Crystal	Space group	Functional	Remark	Formation energy referenced to the P-6m2 phases of TiS and HfS [meV/atom]
Hf2TiS3	P-62c	rev-vdW-DF2	doubtful: it includes the strain energy of another functional's geometry	-3.792